Simulation summary

Task: estimate the HSE06+D3(BJ) result for TiVSn2S8 (space group P2/m) (remark: doubtful: it includes the strain energy of another functional's geometry).
Answer: formation energy -0.90 eV/atom

Task: estimate the PET-MAD-S 1.6 (machine-learned potential) result for intermetallic ScPtGa (space group Pnma).
Answer: formation energy -1.17 eV/atom

Task: estimate the PET-OMat-S+D3(BJ) (machine-learned potential) result for Hg6Te5Se (space group Pm).
Answer: formation energy -0.09 eV/atom

Q: What does r2SCAN meta-GGA give for TaW3S2Se6 (space group P-6m2) (remark: doubtful: it includes the strain energy of another functional's geometry)?
A: The formation energy is -0.75 eV/atom.

Q: What does PET-OMat-S (machine-learned potential) give for In5NP2Sb2 (space group R3m)?
A: The formation energy is 0.06 eV/atom.

Q: What does DFT (PBEsol) give for copper gallium germanide (CuGaGe) (space group F-43m)?
A: The formation energy is -0.03 eV/atom.

Q: What does DFT (PBEsol) give for IrPTe (space group Pbca)?
A: The formation energy is -0.52 eV/atom.

Task: estimate the MACE-MPA-0 (machine-learned potential) result for NpOS (space group P4/nmm).
Answer: formation energy -2.34 eV/atom

Task: estimate the BEEF-vdW result for intermetallic TaNb4Mo5 (space group P4/mmm) (remark: doubtful: it includes the strain energy of another functional's geometry).
Answer: formation energy -0.14 eV/atom

Q: What does vdW-DF-cx give for intermetallic Ru2CuAl3 (space group Cmmm) (remark: doubtful: it includes the strain energy of another functional's geometry)?
A: The formation energy is -0.56 eV/atom.

Task: estimate the DFT (PBEsol) result for Mg2SnSiAs4 (space group I-4).
Answer: formation energy -0.28 eV/atom

Task: estimate the DFT-LDA result for yttrium gallium oxide (Y3GaO) (space group Cmcm) (remark: doubtful: it includes the strain energy of another functional's geometry).
Answer: formation energy -1.64 eV/atom